Calculated properties

formula & symmetry & system & functional & remark & result & measured \\
\hline
MnO6PbW & P312, trigonal & - & MACE-MPA-0 (machine-learned potential) & - & bulk modulus B_0 91 GPa & - \\
GeNi9Pt2 & I4/mmm, tetragonal & I4/mmm order with 67% unlike pairs & r²SCAN & - & total magnetic moment per atom 0.5 μ_B/atom & - \\
RuSi2 & Immm, orthorhombic & - & DFT-LDA & - & formation energy from the elements -0.4 eV per atom & RuSi2 (phase not stated): formation enthalpy = -16 kcal/mol (298 K) \\
Ne & Im-3m, cubic & +3% biaxial strain in the (001) plane & TASK & doubtful & hole eff. mass (directional harmonic avg.) 7.749 mₑ & - \\
BCo6Ta2 & Fm-3m, cubic & spins ferromagnetic & HSE & - & density of electronic states g(E) within roughly 0.2 eV on either side of the Fermi level 0.247 states/eV per atom; spin polarization near the Fermi level 72.08 %; largest local spin magnetic moment μ_spin 0.843 μB & - \\
C5Si3TaV & Cm, monoclinic & - & GGA-PBEsol & - & density of electronic states g(E) within roughly 0.2 eV on either side of the Fermi level 0.395 states/eV per atom; spin polarization near the Fermi level 9.15 %; largest local spin magnetic moment μ_spin 0.216 μB & - \\
Mg7Sn & P-6m2, hexagonal & - & r²SCAN & - & volume 22 Å³/atom & - \\
Au7AgCuSn3 & Imm2 & - & HSE & - & formation energy from the elements 0.0 eV per atom & - \\
Sc3CoAg2 & Cmmm & +2.4% biaxial strain in the (001) plane, other dimensions held & r²SCAN & - & mean NN distance 2.806 Å; shortest center-to-vertex distance in the Sc coordination polyhedron 2.700 Å; longest Sc bond length in the first coordination shell 3.631 Å & - \\
NaSe2Sm & R-3m, rhombohedral & - & r²SCAN & - & total magnetic moment per atom 1.2 μ_B/atom & - \\
CoLa5Sn & P4/mmm, tetragonal & -2.4% biaxial strain in the (001) plane & MACE-MPA-0 (machine-learned potential) & - & E_strain 7.951 meV per atom; mean in-plane stress (negative in compression) -1.917 GPa & - \\
MnNi4Pd & F-43m, cubic & spins tetrahedral & DFT-LDA & - & density of electronic states g(E) within roughly 0.4 eV on either side of the Fermi level 1.327 states/eV per atom; largest local spin magnetic moment μ_spin 3.453 μB; energy relative to the ferromagnetically initialized state 9.742 meV per Mn atom & - \\
delafossite AgAlO2 & R-3m, rhombohedral & +0.75% uniaxial strain along [11-20] & HSE & - & strong optical absorption onset E_onset at 10 μm⁻¹ 4.224 eV; R(589 nm) 13.27 %; real refractive index (589 nm) 2.146; optical extinction coefficient at a wavelength of 589 nm 0.000; real refractive index (193 nm) 1.836; optical extinction coefficient at a wavelength of 193 nm 1.278 & - \\
C10H4Br4N2 & Cc & - & r²SCAN+D3(BJ)-ATM & - & hole eff. mass (directional harmonic avg.) 5.902 mₑ & - \\
Cu3Ag2Sn & Amm2 & +2.4% uniaxial strain along [100] & GGA-PBEsol & - & volume 15 Å³/atom & - \\
Ac2HfN2S2 & I4/mmm & - & GGA-PBEsol & - & bulk modulus B_0 117 GPa & - \\
stannite-type Cu2HgSiTe4 & - & - & HSE & - & theoretical bandgap energy 0.9 eV & - \\
Cd8Cu3Ir & Pm-3m, cubic & on the lattice of Cu3IrIn8 & GGA-PBEsol & - & theoretical bandgap energy 0.0 eV & - \\
LiTePSe & R3m & - & HSEsol & - & theoretical bandgap energy 0.4 eV & - \\
BaO6PtRu & P312, trigonal & - & TM & - & total magnetic moment per atom 0.2 μ_B/atom & - \\
zinc-blende BP & F-43m, cubic & - & GLLB-SC & - & hole eff. mass (directional harmonic avg.) 0.282 mₑ & - \\
defect chalcopyrite CoGa2S4 & - & spins 120° spiral & HSE & - & theoretical bandgap energy 2.9 eV & - \\
BCu2InSe4 & Fmm2, orthorhombic & - & HSE & doubtful: it includes the strain energy of another functional's geometry & ΔE relative to the I-4 configuration 4.741 meV per atom & - \\
Hg3S4Sn & P-43m, cubic & +2% biaxial strain in the (001) plane, other dimensions held & HSE & - & theoretical minimum direct band gap 1.637 eV; E_strain 7.297 meV per atom; mean in-plane stress (negative in compression) 2.015 GPa & - \\
CHN & I4mm & at 2 GPa & rMGGAC & - & theoretical bandgap energy 7.3 eV & - \\
C8H16N2O8S2 & P-1 & at 3 GPa & MVS & - & theoretical bandgap energy 3.7 eV & - \\
Cu2MnPt & P4/mmm, tetragonal & - & GGA-PBEsol & - & a-axis length 3.734 Å; c-axis length 3.707 Å; density 12.12 g cm⁻³; mean NN distance 2.631 Å; shortest center-to-vertex distance in the Mn coordination polyhedron 2.631 Å; longest Mn bond length in the first coordination shell 2.640 Å & - \\
AlAuMg3PtY3 & P-6, hexagonal & - & MACE-MPA-0 (machine-learned potential) & - & elastic stiffness coefficient c44 49.22 GPa; ν_H 0.324; longitudinal sound velocity v_l (polycrystalline) 4.018 km/s; polycrystalline transverse sound velocity 2.050 km/s; elastic Debye temperature θ_D 241.0 K & - \\
GeNi3S2 & P63/mmc, hexagonal & - & BEEF-vdW & - & density of electronic states g(E) within roughly 0.4 eV on either side of the Fermi level 0.888 states/eV per atom & - \\
BeTiIrAl & F-43m & - & B1WC & - & ν_H 0.315; longitudinal sound velocity v_l (polycrystalline) 5.957 km/s; polycrystalline transverse sound velocity 3.093 km/s; elastic Debye temperature θ_D 438.2 K & - \\
AsCoSc2 & Amm2, orthorhombic & +2.4% biaxial strain in the (010) plane, other dimensions held & r²SCAN & - & mean NN distance 2.648 Å; shortest center-to-vertex distance in the As coordination polyhedron 2.536 Å; longest As bond length in the first coordination shell 2.916 Å & - \\
CrMo2N5W2 & P3m1, trigonal & P3m1 order with 4% unlike pairs & PET-OMat-S (machine-learned potential) & - & volume 10 Å³/atom & - \\